{"formula": "aqueous Si(SiH3)2(OH)-SiH3 + H2O reaction assisted by H3PO4 (Si–Si cleavage in a cluster model of silicon)", "case": "3 further explicit waters, etchant at 1 mol/L, direct path with no adduct", "xc": "ωB97M-V/SMD//B3LYP-D4", "remark": "this method missed its lab check", "Gibbs energy of the transition state relative to the separated reactants (Si-O forms, Si-Si breaks and 3 H transfers, 25 °C) [kJ/mol]": 124.7, "Gibbs energy of the product complex relative to the separated reactants (25 °C) [kJ/mol]": -62.7}
{"formula": "the aqueous oxidation of the Si-Si bond of Si(SiH3)2(OH)-SiH3 (a cluster model of silicon) by Br2", "case": "3 further explicit waters, etchant at 1 mol/L, one-step oxidation", "xc": "LC-ωPBE-D3(BJ)/SMD//B3LYP-D4", "remark": "this method missed its lab check", "Gibbs energy of the transition state relative to the separated reactants (2 Si-Br bonds form, Si-Si breaks and Br-Br breaks, 25 °C) [kJ/mol]": 89.4, "Gibbs energy of the product complex relative to the separated reactants (25 °C) [kJ/mol]": -316.5}
{"formula": "aqueous-phase oxidative attack of H2O2 on the Ge–Ge bond of a Ge(GeH3)2(OH)-GeH3 cluster representing germanium", "case": "3 further explicit waters, etchant at 1 mol/L, one-step oxidation", "xc": "ωB97M-V/SMD//B3LYP-D4", "remark": "this method missed its lab check; probably too high, as this functional overestimates saddles with a long O-O bond", "Gibbs energy of the transition state relative to the separated reactants (2 Ge-O bonds form, Ge-Ge breaks, O-O breaks and 2 H transfers, 25 °C) [kJ/mol]": 160.2}
{"formula": "the aqueous cleavage of the Sn-O bond of Sn(OH)3-OSn(OH)3 (a cluster model of SnO2) by OH⁻", "case": "6 further explicit waters, etchant at 1 mol/L, hydrolysis", "xc": "LC-ωPBE-D3(BJ)/SMD//B3LYP-D4", "remark": "this method missed its lab check; in ωB97M-V/SMD it lies below a neighboring minimum, so is no barrier from that side; includes the metal's uptake of water; the metal may hold too few waters; forms with a further bridge, which can be much lower, were left out", "Gibbs energy of the transition state relative to the separated reactants (Sn-O breaks, 25 °C) [kJ/mol]": -124.1}
{"formula": "Y–O bond cleavage in YCl2(H2O)-OY(OH)2(H2O) (a cluster model of Y2O3) by OH⁻ in aqueous solution", "case": "3 further explicit waters, etchant at 1 mol/L, hydrolysis", "xc": "ωB97M-V/C-PCM//B3LYP-D4", "remark": "this method missed its lab check; in ωB97M-V/SMD it lies below a neighboring minimum, so is no barrier from that side; includes the metal's uptake of water; the metal may hold too few waters; forms with a further bridge, which can be much lower, were left out", "Gibbs energy of the transition state relative to the separated reactants (Y-O breaks, 25 °C) [kJ/mol]": -82.7}
{"formula": "oxidation of the Si-H bond in the SiGe cluster model Si(GeH3)(SiH3)2-H by aqueous peracetic acid", "case": "3 further explicit waters, etchant at 1 mol/L, one-step oxidation", "xc": "ωB97M-V/C-PCM//B3LYP-D4", "remark": "this method missed its lab check; probably too high, as this functional overestimates saddles with a long O-O bond", "Gibbs energy of the transition state relative to the separated reactants (Si-O forms, H-O forms, Si-H breaks, O-O breaks and 2 H transfers, 25 °C) [kJ/mol]": 157.0}
{"formula": "Ge cluster model GeH(GeH3)2-GeH3 undergoing Ge-Ge oxidation by peroxyacetic acid in water", "case": "3 further explicit waters, etchant at 1 mol/L, one-step oxidation", "xc": "ωB97M-V/C-PCM//B3LYP-D4", "remark": "this method missed its lab check; probably too high, as this functional overestimates saddles with a long O-O bond", "Gibbs energy of the transition state relative to the separated reactants (2 Ge-O bonds form, Ge-Ge breaks and O-O breaks, 25 °C) [kJ/mol]": 159.6}
{"formula": "attack by the O atom of aqueous NH2OH on TiO2 (modeled by the Ti(OH)3-OTi(OH)3 cluster) with rupture of the Ti–O bond", "case": "3 further explicit waters, etchant at 1 mol/L, direct path with no adduct", "xc": "PBE0-D3(BJ)/SMD//B3LYP-D4", "remark": "this method missed its lab check; in ωB97M-V/SMD it lies below a neighboring minimum, so is no barrier from that side; includes the metal's uptake of water; the metal may hold too few waters; forms with a further bridge, which can be much lower, were left out", "Gibbs energy of the transition state relative to the separated reactants (Ti-O forms and Ti-O breaks, 25 °C) [kJ/mol]": 29.0}
{"formula": "Si-F acid hydrolysis of Si(SiH3)3-F with H3O⁺ (halogen-etched Si cluster model, aqueous)", "case": "3 further explicit waters, etchant at 1 mol/L, direct path with no adduct", "xc": "ωB97M-V/SMD//B3LYP-D4", "remark": "this method missed its lab check; no saddle was found, so a constrained structure stands in for it; a structure keeps a stray imaginary mode; probably too high, as the hydronium must stay beside the bond", "Gibbs energy of the transition state relative to the separated reactants (Si-O forms, Si-F breaks and 2 H transfers, 25 °C) [kJ/mol]": 91.2}
{"formula": "NH3-aided reaction of liquid water with Si(SiH3)3-Br (a cluster model of silicon after a halogen etch) that breaks the Si-Br bond", "case": "3 further explicit waters, etchant at 1 mol/L, direct path with no adduct", "xc": "ωB97M-V/SMD//B3LYP-D4", "remark": "this method missed its lab check; no saddle was found, so a constrained structure stands in for it", "Gibbs energy of the transition state relative to the separated reactants (Si-O forms, Si-Br breaks and H transfer, 25 °C) [kJ/mol]": 29.7}
{"formula": "aqueous cleavage of the Si-Cl bond of Si(SiH3)3-Cl (a cluster model of silicon after a halogen's etch) by water (helped by F⁻)", "case": "3 further explicit waters, etchant at 1 mol/L, direct path with no adduct", "xc": "ωB97M-V/SMD//B3LYP-D4", "remark": "this method missed its lab check; no saddle was found, so a constrained structure stands in for it", "Gibbs energy of the transition state relative to the separated reactants (Si-O forms, Si-Cl breaks and H transfer, 25 °C) [kJ/mol]": 36.2}